First-principles data

When Gd3S2F4 (I4/mmm) (+3% strain applied along the [001] axis) is calculated with HSE06, the average volume per atom is 17.0 Å³/atom. We ran r²SCAN on nickel bismuth oxide (NiBiO4) (I4_1md) and found that its average volume per atom is 11.7 Å³/atom. We ran r²SCAN on titanium molybdenum germanide (TiMo5Ge2) (P-4m2) (at a pressure of 8 GPa) and found that its average volume per atom is 14.6 Å³/atom. When strontium magnesium germanide (SrMg4Ge3) (P4/mmm) is calculated with SevenNet-0 (machine-learned potential), the average volume per atom is 23.0 Å³/atom. When ZnInPTe (R3m) is calculated with optPBE-vdW, the average volume per atom is 28.3 Å³/atom. We ran GGA-PBEsol on silver tin selenide (AgSn2Se3) (Immm) (+1% (001) biaxial strain) and found that its average volume per atom is 23.8 Å³/atom. When Pd8Sn2Bi (C2/m) (-0.8% uniaxial strain along [100]) is calculated with PET-OMAD-S (machine-learned potential), the average volume per atom is 16.5 Å³/atom. When palladium platinum selenide (PdPt3Se8) (R-3) (+0.8% (0001) biaxial strain) is calculated with PET-OMat-S (machine-learned potential), the average volume per atom is 20.5 Å³/atom. We ran r2SCAN+D3(BJ)-ATM on Hf4VSSe9 (P3m1) and found that its average volume per atom is 24.2 Å³/atom. When intermetallic TiCo5Pt4 (P4/mmm) is calculated with PET-OMat-S (machine-learned potential), the average volume per atom is 13.4 Å³/atom. When SnPbSeTe (P4/nmm) (+1.5% (001) biaxial strain) is calculated with rev-vdW-DF2, the average volume per atom is 31.7 Å³/atom. We ran vdW-DF3-opt1 on copper scandium telluride (CuScTe2) (I-42d) and found that its average volume per atom is 29.8 Å³/atom.